First-principles data

Q: What does r²SCAN+rVV10 give for the etch step (*O)3Si(CH3) + HF(g) + HF(g) → (*O)3SiF + CH4(g) + HF(g) (HF replacing CH3, with a second HF as the proton's relay) on a-SiO2 with 4.1 Si-CH3 groups/nm² (Si center with bond distances of 1.61, 1.64 and 1.66 Å to O and 1.84 Å to C before reaction, 1.84 Å bond cleaved, 1.45 nm² simulation cell) (remark: this method missed its lab check on barriers; a higher saddle may lie on the way; may include the release of crowding strain; one patch of a glass that a learned potential made; one site of one small amorphous model)?
A: The E(TS) − E(adsorbed reactants) is 2.34 eV, the energy of the transition state with respect to the infinitely separated reactants is 1.35 eV and the reverse barrier height measured from the adsorbed product state is 3.58 eV.

Q: What does r2SCAN give for an O atom (neighbours In at 2.08 Å (which has 5 O), In at 2.12 Å (5 O), In at 2.17 Å (6 O); 2.54 Å from the defect) at an O vacancy holding two H (charge 0; as two H on metals; the missing O was bonded to 1 In, 1 Ga and 2 Zn; nearest metals Ga at 1.9 Å, Zn at 2.2 Å, In at 2.4 Å, Zn at 2.5 Å and Ga at 3.5 Å) in amorphous InGaZnO4 (cooled at 3 K/ps) (remark: not checked against measurements; a learned potential made the glass; with the core hole its sign may differ)?
A: The initial-state O 1s core-level binding energy shift relative to the O average in the defect-free film is -0.03 eV and the initial-state contribution to the O 1s binding energy shift, referenced to the same atom with no defect present is -0.80 eV.

Q: What does LDA give for wurtzite AlN alloyed with B at 8.33% of the cation sites ((0001)-oriented film at +3% biaxial strain, single Al44B4N48 special quasirandom structure, monodomain) (remark: not checked against measurements)?
A: The 33 component of the piezoelectric stress tensor e is 2.35 C/m2, the 31 component of the piezoelectric stress tensor e is -0.49 C/m2, the 15 component of the piezoelectric stress tensor e is -0.07 C/m2 and the clamped-film piezoelectric coefficient e31,f is -1.43 C/m2.

Task: estimate the PBEsol + transition-state theory with r²SCAN vibrations result for Al2 Pt1 (space group Fm-3m) (no deviation from stoichiometry) (remark: the same calculation in r2SCAN missed its lab check on diffusion in compounds; a lower path may exist).
Answer: local Arrhenius slope at 300 °C, as an activation energy, of the net-transport (not tracer) diffusivity of Pt 2.87 eV, log₁₀ of the Pt diffusivity for net mass transport (not the tracer diffusivity) in cm²/s at 100 °C -40.4, log₁₀ of the Pt diffusivity for net mass transport (not the tracer diffusivity) in cm²/s at 300 °C -26.9 and log₁₀ of the Pt diffusivity for net mass transport (not the tracer diffusivity) in cm²/s at 400 °C -23.1

Task: estimate the optB88-vdW//rev-vdW-DF2 result for the formation of HCO* and OH* from HCOOH* on rhodium (111) precovered with CH2CHCH2 at an areal density of 3.0 × 10¹⁴ cm⁻² (in-plane cell area 1.01 nm²) (remark: the same calculation in rev-vdW-DF2 missed its lab check on clean surfaces' barriers; any barrier to entering the layer is left out).
Answer: E_a,app (from the gas-phase reactant) -0.35 eV

Q: What does rev-vdW-DF2//r²SCAN+rVV10 give for RuO4 adsorbed on a full inhibitor layer of CF3COOH (bound by CF3COOH → C2O2F3* + ½ H2; 6.1 per nm²) on clean copper (111) surface (A = 1.48 nm² per cell) (remark: not checked against measurements; it binds more strongly between the inhibitors)?
A: The adsorption energy for molecular (undissociated) adsorption, negative if favourable is -0.20 eV.

Q: What does HSE06 (partly with r²SCAN force constants) + T-matrix and Boltzmann transport give for Zr on Si's site in β-Si3N4 (space group P63/m) (neutral, 1e20 defects/cm³) (remark: the same calculation in r2SCAN missed its lab check; this method makes the pure crystal's conductivity far too high)?
A: The mean defect scattering rate of 2 THz phonons is 3.6 ns⁻¹, the mean defect scattering rate of 3 THz phonons is 87 ns⁻¹, the mean defect scattering rate of 4 THz phonons is 360 ns⁻¹, the mean defect scattering rate of 6 THz phonons is 150 ns⁻¹, the mean defect scattering rate of 8 THz phonons is 160 ns⁻¹ and the mean defect scattering rate of 12 THz phonons is 130 ns⁻¹.

Task: estimate the LC-ωPBE-D3(BJ)/SMD//B3LYP-D4 result for the cleavage of the Si–H bond in SiH(SiH3)2-H (Si cluster model) by aqueous OH⁻ (no further explicit waters, etchant at 1 mol/L, associative path) (remark: this method missed its lab check; the change with temperature is unreliable; with so few waters the separated reactants lie too high, so the etchant seems too reactive).
Answer: log10 of the per-bond transition state theory rate in s⁻¹ at 80 °C in 1 M etchant 7.3

Task: estimate the r2SCAN result for an O atom (bonded to 3 In and 1 Ga; 2.69 Å from the defect) at an O vacancy holding one H (charge +1; as H on metal; the missing O was bonded to 1 In and 2 Ga; nearest metals Ga at 1.8 Å, Ga at 2.2 Å, In at 2.3 Å, In at 3.2 Å and Ga at 3.2 Å) in amorphous In-Ga-O with In:Ga = 3:1 (remark: not checked against measurements; a learned potential made the glass; without the cell's charged background, about 0.2 eV higher per unit of positive charge; with the core hole its sign may differ).
Answer: initial-state O 1s core-level binding energy shift relative to the O average in the defect-free film -0.14 eV and initial-state contribution to the O 1s binding energy shift, referenced to the same atom with no defect present 0.12 eV

Task: estimate the RPBE//rev-vdW-DF2 result for Ru(cyclo[C(CH(CH3)2)CHCHC(CH2)CHCH])(chd) adsorbed on Ru(0001) (chd: 1,3-cyclohexadiene) (remark: the same calculation in rev-vdW-DF2 missed its lab check).
Answer: E_form (ref. Ru(s), CH4(g), H2(g)) 18.09 eV

Q: What does r²SCAN ΔSCF on r²SCAN+rVV10 geometries give for a C atom (in C8H11O2Si; bonded to 3 H and O; one of 2 alike) of the adsorbed product of the step O-H* + SiPh(OMe)3 → O-SiPh(OMe)2* + MeOH on hydroxylated α-Al2O3(0001), with 15.3 bridging OH per nm² (coverage 0.73 per nm²) (remark: its lab check passed, but had no case like this; the product may have lower forms)?
A: The carbon 1s ionisation energy referred to the adsorbate-free surface's vacuum level after calibration against a single measured line is 291.21 eV.

Task: estimate the PW6B95-D3(BJ)//ωB97X-D3(BJ) result for the reactant complex of the gas-phase ligand exchange Nb((CH3)3CN)(N(CH3)2)3 + AlH3 → NbH((CH3)3CN)(N(CH3)2)2 + AlH2(N(CH3)2) (total electron spin 0) (remark: not checked against measurements).
Answer: enthalpy relative to the separated reactants at 298 K -161.1 kJ mol⁻¹

Q: What does LAK give for Ge1 Os1 Ti1 (space group Ima2) (geometry optimized at the r²SCAN level, axis convention c < a < b)?
A: The Sharvin conductance per unit area through the (111) plane is 0.157 ×10¹⁵ S/m².

Task: estimate the a mean-field microkinetic model on RPBE//rev-vdW-DF2 (worse than guessing on published processes) result for thermal atomic layer deposition of Mo on Mo(321) from MoO2Cl2 and SiH4, with MoO2Cl2 dosed first (doses: 10 Pa for 2 s then 100 Pa for 10 s, with 5 s purges) (remark: this model missed its lab check; every site acts as a step edge in the model; some by-products' volatility is assumed; saturation is unsure, as dense layers rebuild the surface; no growth of Mo, with solid SiO2 favoured; that may be false, as this functional puts deposition too far uphill).
Answer: net number of Mo atoms deposited per unit area per cycle at 100 °C 0.00 atoms/nm², net number of Mo atoms deposited per unit area per cycle at 200 °C 0.00 atoms/nm², net number of Mo atoms deposited per unit area per cycle at 300 °C 0.00 atoms/nm² and net number of Mo atoms deposited per unit area per cycle at 400 °C 0.020 atoms/nm²

Task: estimate the optB86b-vdW on r²SCAN geometries result for an aluminum dopant on a niobium site (Al_{Nb}) in C1 Nb1 (space group Fm-3m) (rich conditions defined by equilibrium with the elemental solids or by vacancy formation energies falling to zero, other intermetallic or compound phases disregarded) (remark: not checked against measurements).
Answer: solution energy of Al under Nb-rich conditions, relative to bulk Al 0.69 eV and solution energy of Al under C-rich conditions, relative to bulk Al 0.56 eV

Q: What does RPBE//r²SCAN+rVV10 give for the etch step (*Ge)2(*GeCl)SiCl + HCl(g) → (*Ge)(*GeCl)SiCl2 + *GeH (HCl breaking the Si-Ge back bond; Ge in place of three of the site's Si neighbours) on Si(100)-(2×1), with one Cl on each dimer atom (1.18 nm² cell) (remark: r2SCAN+rVV10 missed its lab check on barriers; a higher saddle may lie on the way)?
A: The E(TS) − E(adsorbed reactants) is 2.29 eV, the energy of the transition state with respect to the infinitely separated reactants is 2.34 eV, the E_a,rev is 1.32 eV and the overall forward barrier (maximum energy rise between any two states in reaction order) is 2.34 eV.